optB86b-vdW predicts that a bilayer of α-In2Se3-type In2S3 (fourfold side down) on α-In2Se3-type In2S3 (fourfold side up) in AcBbA CbBaC stacking (sites lettered from the bottom, anions in capitals) (remark: not checked against measurements; a layer's own planes slip at some shifts, so it may keep its form only by symmetry) has a VB edge position relative to E_vac on the upper side of -7.154 eV and an E_C − E_vac,top of -6.232 eV.
rev-vdW-DF2 gives a parallel bilayer of boron phosphide on MoS2 in AbA Ca stacking (sites lettered from the bottom, anions in capitals, strained to a common lattice) (remark: not checked against measurements) a VB edge position relative to E_vac on the upper side of -5.297 eV and an E_C − E_vac,top of -4.364 eV.
DFT-LDA gives a 180°-twisted SnS2 bilayer with AbC AcB stacking (at -2% biaxial strain, sites lettered from the bottom, anions in capitals) (remark: not checked against measurements) a VB edge position relative to E_vac on the upper side of -6.634 eV and an E_C − E_vac,top of -5.406 eV.
r2SCAN+rVV10 predicts that a 5-layer stack of WS2 in AbA CaC AbA BaB AbA stacking (sites lettered from the bottom, anions in capitals) (remark: not checked against measurements) has a VBM at Γ relative to the vacuum level above of -5.340 eV, a projected weight of the highest-energy valence band state on layer 1 from the bottom of 5 %, a projected weight of the highest-energy valence band state on layer 2 from the bottom of 22 %, a projected weight of the highest-energy valence band state on layer 3 from the bottom of 38 %, a projected weight of the highest-energy valence band state on layer 4 from the bottom of 28 % and a projected weight of the highest-energy valence band state on layer 5 from the bottom of 6 %.
rev-vdW-DF2 with spin-orbit coupling predicts that a stack of MoS2, MoS2 and WS2 (bottom to top) in AbA BcB AbA stacking (sites lettered from the bottom, anions in capitals, strained to a common lattice) (remark: not checked against measurements) has a VBM at Γ relative to the vacuum level above of -5.485 eV, a projected weight of the highest-energy valence band state on layer 1 from the bottom of 16 %, a projected weight of the highest-energy valence band state on layer 2 from the bottom of 57 %, a projected weight of the highest-energy valence band state on layer 3 from the bottom of 27 %, a CB edge position (0.53 of the way from the zone centre to K) vs. top vacuum level of -4.436 eV and a layer-resolved CBM weight (layer 1, numbered bottom to top) of 46 %.
rev-vdW-DF2 with spin-orbit coupling predicts that a bilayer of MoSSe (S-Mo-Se from the bottom) in AbA BcB stacking (sites lettered from the bottom, anions in capitals) (remark: not checked against measurements) has a VBM at Γ relative to the vacuum level above of -4.753 eV, a projected weight of the highest-energy valence band state on layer 1 from the bottom of 73 %, a projected weight of the highest-energy valence band state on layer 2 from the bottom of 27 %, a CBM at K vs. vacuum (top surface) of -3.858 eV, a layer-resolved CBM weight (layer 1, numbered bottom to top) of 0.00 % and a layer-resolved CBM weight (layer 2, numbered bottom to top) of 100 %.
DFT-LDA gives an antiparallel bilayer of Bi2Se3 on InSe in AbbA BaCbA stacking (sites lettered from the bottom, anions in capitals, strained to a common lattice) (remark: not checked against measurements) a VB edge position relative to E_vac on the upper side of -5.720 eV and an E_C − E_vac,top of -5.071 eV.
HSE06 on r2SCAN+rVV10 geometries gives a stack of α-In2Se3 (fourfold side down), α-In2Se3 (fourfold side up) and α-In2Se3 (fourfold side down) (bottom to top) in AbBcA CaBbC AbBcA stacking (sites lettered from the bottom, anions in capitals) (remark: not checked against measurements) a valence band maximum at 0.30 of the way from Γ to M relative to the upper vacuum level of -6.906 eV, a projected weight of the highest-energy valence band state on layer 1 from the bottom of 50 %, a projected weight of the highest-energy valence band state on layer 2 from the bottom of 50 %, a projected weight of the highest-energy valence band state on layer 3 from the bottom of 0.00 %, a conduction band minimum at Γ relative to the top vacuum level of -5.715 eV and a layer-resolved CBM weight (layer 1, numbered bottom to top) of 12 %.
DFT-LDA predicts that an antiparallel bilayer of CdI2-type CaCl2 on InSe in AbbA BaC stacking (sites lettered from the bottom, anions in capitals, strained to a common lattice) (remark: not checked against measurements) has a VB edge position relative to E_vac on the upper side of -6.101 eV and an E_C − E_vac,top of -4.430 eV.
r2SCAN+rVV10 predicts that a 5-layer stack of BN in Ab Bc Cb Ba Ac stacking (sites lettered from the bottom, anions in capitals) (remark: not checked against measurements) has a valence band edge E_v(K) relative to the vacuum above the top surface of -5.729 eV, a projected weight of the highest-energy valence band state on layer 1 from the bottom of 100 %, a projected weight of the highest-energy valence band state on layer 2 from the bottom of 0.00 %, a projected weight of the highest-energy valence band state on layer 3 from the bottom of 0.00 %, a projected weight of the highest-energy valence band state on layer 4 from the bottom of 0.00 % and a projected weight of the highest-energy valence band state on layer 5 from the bottom of 0.00 %.
PBEsol with spin-orbit coupling gives a monolayer of SnSe isostructural with SnS (at -2% strain along the armchair axis with the other axis held, relaxed from a polar start) (remark: not checked against measurements; it has no polar well) a VBM relative to the vacuum level above (at 0.84 of the way from Γ to Y) of -3.975 eV and a conduction band minimum relative to the vacuum above (at 0.84 of the way from Γ to X) of -3.580 eV.
optB86b-vdW predicts that bilayer WSe2 (bottom)/WSSe (top, S-W-Se going up) with stacking sequence AbA CaC (sites lettered from the bottom, anions in capitals, strained to a common lattice) (remark: not checked against measurements) has a VB edge position relative to E_vac on the upper side of -4.530 eV and an E_C − E_vac,top of -3.625 eV.
DFT-LDA predicts that a parallel bilayer of WSe2 in AbA BcB stacking (at -4% biaxial strain, sites lettered from the bottom, anions in capitals) (remark: not checked against measurements) has a VB edge position relative to E_vac on the upper side of -5.235 eV and an E_C − E_vac,top of -4.068 eV.
HSE06 on r2SCAN+rVV10 geometries predicts that monolayer H-WSTe (S-W-Te from bottom to top) on monolayer MoSe2 with AbA BaB stacking (sites lettered from the bottom, anions in capitals, strained to a common lattice) (remark: not checked against measurements) has a VBM at Γ relative to the vacuum level above of -4.021 eV, a projected weight of the highest-energy valence band state on layer 1 from the bottom of 54 %, a projected weight of the highest-energy valence band state on layer 2 from the bottom of 46 %, a CB edge position (0.56 of the way from the zone centre to K) vs. top vacuum level of -2.862 eV, a layer-resolved CBM weight (layer 1, numbered bottom to top) of 4 % and a layer-resolved CBM weight (layer 2, numbered bottom to top) of 96 %.
DFT-LDA gives AbA/BcB/AbA/BaB-stacked 4L MoS2 (sites lettered from the bottom, anions in capitals) (remark: not checked against measurements) a VB edge position relative to E_vac on the upper side of -5.402 eV and an E_C − E_vac,top of -4.562 eV.
rev-vdW-DF2 predicts that a 6-layer stack of H-MoTe2 in AbA BcB CaC AbA BcB CaC stacking (sites lettered from the bottom, anions in capitals) (remark: not checked against measurements) has a VB edge position relative to E_vac on the upper side of -5.065 eV and an E_C − E_vac,top of -4.369 eV.
rev-vdW-DF2 with spin-orbit coupling gives a 180°-twisted HfS2 bilayer with AbC AcB stacking (at +2% biaxial strain, sites lettered from the bottom, anions in capitals) (remark: not checked against measurements) a VBM at Γ relative to the vacuum level above of -6.540 eV, a projected weight of the highest-energy valence band state on layer 1 from the bottom of 62 %, a projected weight of the highest-energy valence band state on layer 2 from the bottom of 38 %, a conduction band minimum at M relative to the top vacuum level of -5.273 eV, a layer-resolved CBM weight (layer 1, numbered bottom to top) of 32 % and a layer-resolved CBM weight (layer 2, numbered bottom to top) of 68 %.
HSE06 on r2SCAN+rVV10 geometries gives an antiparallel bilayer of MoSi2N4 in AbBcBbA BaAcAaB stacking (sites lettered from the bottom, anions in capitals) (remark: not checked against measurements) a VBM at Γ relative to the vacuum level above of -5.827 eV, a projected weight of the highest-energy valence band state on layer 1 from the bottom of 50 %, a projected weight of the highest-energy valence band state on layer 2 from the bottom of 50 %, a CBM at K vs. vacuum (top surface) of -3.492 eV, a layer-resolved CBM weight (layer 1, numbered bottom to top) of 50 % and a layer-resolved CBM weight (layer 2, numbered bottom to top) of 50 %.
rev-vdW-DF2 predicts that an antiparallel bilayer of PtS2 in AbC AcB stacking (under a vertical pressure of 8 GPa, sites lettered from the bottom, anions in capitals) (remark: not checked against measurements) has a VB edge position relative to E_vac on the upper side of -5.641 eV and an E_C − E_vac,top of -4.857 eV.
optB86b-vdW gives a 180°-twisted HfSe2 bilayer with AbC AcB stacking (under a vertical pressure of 2 GPa, sites lettered from the bottom, anions in capitals) (remark: not checked against measurements) a VB edge position relative to E_vac on the upper side of -5.530 eV and an E_C − E_vac,top of -5.124 eV.
DFT-LDA predicts that an antiparallel bilayer of GaSe in AbbA BaaB stacking (sites lettered from the bottom, anions in capitals) (remark: not checked against measurements) has a VB edge position relative to E_vac on the upper side of -5.632 eV and an E_C − E_vac,top of -4.030 eV.
rev-vdW-DF2 gives a bilayer of MoSSe (S-Mo-Se from the bottom) on MoSe2 in AbA CaC stacking (sites lettered from the bottom, anions in capitals, strained to a common lattice) (remark: not checked against measurements) a VB edge position relative to E_vac on the upper side of -4.778 eV and an E_C − E_vac,top of -4.000 eV.
r2SCAN+rVV10 predicts that monolayer H-WSTe (S-W-Te from bottom to top) on monolayer WSe2 with AbA BaB stacking (sites lettered from the bottom, anions in capitals, strained to a common lattice) (remark: not checked against measurements) has a VBM at Γ relative to the vacuum level above of -3.794 eV, a projected weight of the highest-energy valence band state on layer 1 from the bottom of 62 %, a projected weight of the highest-energy valence band state on layer 2 from the bottom of 38 %, a CB edge position (0.56 of the way from the zone centre to K) vs. top vacuum level of -3.052 eV, a layer-resolved CBM weight (layer 1, numbered bottom to top) of 3 % and a layer-resolved CBM weight (layer 2, numbered bottom to top) of 97 %.
HSE06 on r2SCAN+rVV10 geometries gives a bilayer of α-In2Se3-type Ga2S3 (fourfold side down) on α-In2Se3-type Ga2S3 (fourfold side up) in AcBbA BaAcB stacking (sites lettered from the bottom, anions in capitals) (remark: not checked against measurements) a valence band maximum at 0.31 of the way from Γ to M relative to the upper vacuum level of -7.506 eV, a projected weight of the highest-energy valence band state on layer 1 from the bottom of 50 %, a projected weight of the highest-energy valence band state on layer 2 from the bottom of 50 %, a conduction band minimum at Γ relative to the top vacuum level of -4.853 eV, a layer-resolved CBM weight (layer 1, numbered bottom to top) of 50 % and a layer-resolved CBM weight (layer 2, numbered bottom to top) of 50 %.
HSE06 on r2SCAN+rVV10 geometries predicts that a 4-layer stack of InSe in AbbA BccB CbbC AccA stacking (sites lettered from the bottom, anions in capitals) (remark: not checked against measurements) has a VBM relative to the vacuum level above (at 0.11 of the way from Γ to K) of -5.943 eV, a projected weight of the highest-energy valence band state on layer 1 from the bottom of 15 %, a projected weight of the highest-energy valence band state on layer 2 from the bottom of 35 %, a projected weight of the highest-energy valence band state on layer 3 from the bottom of 35 %, a projected weight of the highest-energy valence band state on layer 4 from the bottom of 15 % and a conduction band minimum at Γ relative to the top vacuum level of -4.425 eV.
optB86b-vdW gives a parallel bilayer of HfSe2 on ZrSe2 in AbC BcA stacking (sites lettered from the bottom, anions in capitals, strained to a common lattice) (remark: not checked against measurements) a VB edge position relative to E_vac on the upper side of -5.608 eV and an E_C − E_vac,top of -5.334 eV.
r2SCAN+rVV10 predicts that single-layer SnS2 stacked on single-layer GaSe in the parallel AbbA BcA arrangement (sites lettered from the bottom, anions in capitals, strained to a common lattice) (remark: not checked against measurements) has a VBM relative to the vacuum level above (at 0.24 of the way from Γ to K) of -6.132 eV, a projected weight of the highest-energy valence band state on layer 1 from the bottom of 93 %, a projected weight of the highest-energy valence band state on layer 2 from the bottom of 7 %, a conduction band minimum at M relative to the top vacuum level of -5.245 eV, a layer-resolved CBM weight (layer 1, numbered bottom to top) of 3 % and a layer-resolved CBM weight (layer 2, numbered bottom to top) of 97 %.
HSE06 on r2SCAN+rVV10 geometries gives a bilayer of PtSSe (S-Pt-Se from the bottom) on H-MoTe2 in AbA BaC stacking (sites lettered from the bottom, anions in capitals, strained to a common lattice) (remark: not checked against measurements) a valence band edge E_v(K) relative to the vacuum above the top surface of -4.707 eV, a projected weight of the highest-energy valence band state on layer 1 from the bottom of 99 %, a projected weight of the highest-energy valence band state on layer 2 from the bottom of 1 %, a CB edge position (0.73 of the way from the zone centre to K) vs. top vacuum level of -3.920 eV, a layer-resolved CBM weight (layer 1, numbered bottom to top) of 5 % and a layer-resolved CBM weight (layer 2, numbered bottom to top) of 95 %.
HSE06 on r2SCAN+rVV10 geometries predicts that the AbC BcA stacking configuration of parallel bilayer PtSe2 (sites lettered from the bottom, anions in capitals) (remark: not checked against measurements) has a VBM relative to the vacuum level above (at 0.24 of the way from Γ to K) of -5.738 eV, a projected weight of the highest-energy valence band state on layer 1 from the bottom of 50 %, a projected weight of the highest-energy valence band state on layer 2 from the bottom of 50 %, a CBM energy vs. the upper vacuum level (at 0.48 of Γ→M) of -4.371 eV, a layer-resolved CBM weight (layer 1, numbered bottom to top) of 50 % and a layer-resolved CBM weight (layer 2, numbered bottom to top) of 50 %.
DFT-LDA gives a 180°-twisted SnSe2 bilayer with AbC AcB stacking (sites lettered from the bottom, anions in capitals) (remark: not checked against measurements) a VB edge position relative to E_vac on the upper side of -5.998 eV and an E_C − E_vac,top of -5.503 eV.
rev-vdW-DF2 predicts that a 180°-twisted ZrSe2 bilayer with AbC AcB stacking (under a vertical pressure of 1 GPa, sites lettered from the bottom, anions in capitals) (remark: not checked against measurements) has a VB edge position relative to E_vac on the upper side of -5.655 eV and an E_C − E_vac,top of -5.330 eV.
optB86b-vdW gives a 4-layer stack of WSi2N4 in AbBcBbA BcCaCcB AbBcBbA BcCaCcB stacking (sites lettered from the bottom, anions in capitals) (remark: not checked against measurements) a VB edge position relative to E_vac on the upper side of -5.140 eV and an E_C − E_vac,top of -3.233 eV.